First-principles data

* TiTaCo2 in P4/mmm, (110) surface, 6.0 Å film: r2SCAN meta-GGA work function 4.35 eV